Simulation summary

[r²SCANh] FeTiO₃ [Cc]: calculated band-gap energy = 1.6 eV
[DFT (r2SCAN)] PdZrF₆ [R3̄]: calculated band-gap energy = 2.5 eV
[r²SCAN+rVV10] Rb₂PoBr₆ [C2/m], no spin: calculated band-gap energy = 2.8 eV
[hybrid DFT (HSE06)] Ba5Sb2O9Cl2 [R-3m]: calculated band-gap energy = 3.0 eV
[DFT (r2SCAN)] ScRuRhSb [P4/nmm]: calculated band-gap energy = 0.0 eV
[DFT (r2SCAN)] Li₇N₂Cl [R3̄m]: calculated band-gap energy = 1.9 eV
[HSEsol] BeGaBS₄ [I4̄]: calculated band-gap energy = 3.2 eV
[r²SCAN+rVV10] Y₂MgSe₄ [Fd3̄m]: calculated band-gap energy = 1.8 eV
[DD-r²SCANH with spin-orbit coupling] LiAgTe₂F₁₀ [C2]: calculated band-gap energy = 8.1 eV
[HSEsol] Cs2ZnBr4 [Pnma]: calculated band-gap energy = 5.1 eV
[hybrid DFT (HSE06)] LiBaPO4 [P31c]: calculated band-gap energy = 6.4 eV
[hybrid DFT (HSE06)] ordered Cs₀.₅Rb₀.₅Se [Imm2]: calculated band-gap energy = 2.2 eV
[hybrid DFT (HSE06)] K2AgBSe4 [P-1]: calculated band-gap energy = 2.2 eV
[hybrid DFT (HSE06)] Cs₂HgS₂ [I4/mmm]: calculated band-gap energy = 3.1 eV
[DFT (r2SCAN)] BiCuCr₂O₆ [P1]: calculated band-gap energy = 0.0 eV
[DFT (r2SCAN)] Li₂Mg₂BN₃ [P4̄m2]: calculated band-gap energy = 2.8 eV
[hybrid DFT (HSE06)] CaAlSiN3 [Pc]: calculated band-gap energy = 4.8 eV; vs expt.: CaAlSiN3 (Cmc21): optical gap = 5.3 eV (powder, absorption edge, approximate, diffuse reflection)
[hybrid DFT (HSE06)] SrCu2ZnO4 [P4/mmm]: calculated band-gap energy = 2.1 eV
[r²SCAN+U] CoWO₄·H₂O [P1̄]: calculated band-gap energy = 3.4 eV
[hybrid DFT (HSE06)] Mg₂RhH₅ [I4mm]: calculated band-gap energy = 0.8 eV
[hybrid DFT (HSE06)] SiO₂ [R3̄]: calculated band-gap energy = 7.4 eV; vs expt.: SiO2 (amorphous, fused silica): band gap = 9.0 eV (298 K)
[hybrid DFT (HSE06)] KPt₂S₃ [R3̄m]: calculated band-gap energy = 2.2 eV
[hybrid DFT (HSE06)] pyrochlore TlTaO₃: calculated band-gap energy = 1.0 eV
[hybrid DFT (HSE06)] LiNO₃ [R3̄c]: calculated band-gap energy = 5.2 eV
[hybrid DFT (HSE06)] Cs₂InBi [Ibca]: calculated band-gap energy = 0.6 eV
[DFT (r2SCAN)] NiAuGa2 [P-3m1]: calculated band-gap energy = 0.0 eV
[hybrid DFT (HSE06)] CaCd₃O₄ [Cmmm]: calculated band-gap energy = 1.6 eV
[hybrid DFT (HSE06)] RbCdIn₂P₃ [Ama2]: calculated band-gap energy = 0.8 eV
[r²SCAN+rVV10] PdAu₂O₄ [Immm]: calculated band-gap energy = 0.2 eV
[DFT (r2SCAN)] Ta₃Ru₂Rh [Pmma]: calculated band-gap energy = 0.0 eV
[DFT (r2SCAN)] Nd₂InGe₂ [P4/mbm] (remark: 4f levels left out): calculated band-gap energy = 0.0 eV
[r²SCANh] KLiLu₂O₄ [Amm2]: calculated band-gap energy = 4.7 eV